{"compound": "AlPS4", "space_group": "I222", "system": "+2.4% biaxial strain in the (001) plane, other dimensions held", "method": "rev-vdW-DF2", "calculated smallest direct gap [eV]": 2.479}
{"compound": "AlBP2", "space_group": "No. 156", "method": "DFT (PBEsol)", "lowest optical phonon at the zone centre (negative if imaginary) [cm⁻¹]": 120.0}
{"compound": "SiGe", "space_group": "P63mc", "system": "-1.5% biaxial strain in the (11-20) plane", "method": "GFN1-xTB (tight binding)", "volume [Å³ per atom]": 23}
{"compound": "CdCl2", "system": "two-dimensional (2D) nanosheet", "method": "WC", "calculated smallest direct gap [eV]": 4.227}
{"compound": "K2PtSeS", "space_group": "Pmmm", "system": "-0.8% biaxial strain in the (001) plane", "method": "PET-OMat-S (machine-learned potential)", "energy relative to the unstrained cell [meV/atom]": 1.004, "mean in-plane stress, positive in tension [GPa]": -0.764}
{"compound": "HfTiGe2Si2", "space_group": "F222", "system": "-0.8% biaxial strain in the (010) plane", "method": "CHGNet 0.3.0 (machine-learned potential)", "energy relative to the unstrained cell [meV/atom]": 1.051, "mean in-plane stress, positive in tension [GPa]": -1.384}
{"compound": "zinc blende SnGe", "method": "DFT-LDA", "density of states at the Fermi level [states/eV per atom]": 0.076}
{"compound": "InSbS3", "space_group": "No. 160", "method": "PET-OMAD-S+D3(BJ) (machine-learned potential)", "remark": "without LO-TO splitting", "highest zone-center phonon [cm⁻¹]": 305}
{"compound": "LuInSi2O7", "space_group": "No. 5", "method": "HSEsol", "calculated band gap [eV]": 5.0}
{"compound": "TiWRuCo", "space_group": "P4mm", "method": "DFT (PBEsol)", "remark": "doubtful: it includes the strain energy of another functional's geometry", "formation energy [eV per atom]": -0.2}
{"compound": "SiSn", "space_group": "No. 221", "method": "LAK", "density of states within about 0.2 eV of the Fermi level [states/eV per atom]": 0.507, "mean Fermi velocity [10⁵ m/s]": 14.82}
{"compound": "MoIr2B4", "space_group": "No. 71", "system": "on the lattice of MoCo2B4", "method": "DFT (PBE)", "density of states within about 0.2 eV of the Fermi level [states/eV per atom]": 0.212}
{"compound": "MoSeTe", "space_group": "P-3m1", "system": "-2.4% biaxial strain in the (0001) plane", "method": "PET-OMAD-S+D3(BJ) (machine-learned potential)", "energy relative to the unstrained cell [meV/atom]": 14.39, "mean in-plane stress, positive in tension [GPa]": -4.813}
{"compound": "6R-CaSi2", "method": "TPSS", "density of states within about 0.2 eV of the Fermi level [states/eV per atom]": 0.164}
{"compound": "ilmenite NaBiO3", "space_group": "No. 148", "method": "DFT (PBE)", "calculated smallest direct gap [eV]": 1.121}
{"compound": "L10 NiFe", "space_group": "No. 123", "system": "+0.75% biaxial strain in the (001) plane", "measured": "unstrained Fe0.5Ni0.5 (alloy, Fm-3m): ordered moment 2.54 μB (single crystal, for Fe, 300 K, disordered, neutron scattering)", "method": "DFT (PBEsol)", "density of states within about 0.2 eV of the Fermi level [states/eV per atom]": 0.639, "mean Fermi velocity [10⁵ m/s]": 4.591, "spin polarisation near the Fermi level [%]": -38.71, "largest spin moment on one atom [μB]": 2.589, "energy relative to the unstrained cell [meV/atom]": 0.704, "mean in-plane stress, positive in tension [GPa]": 2.160}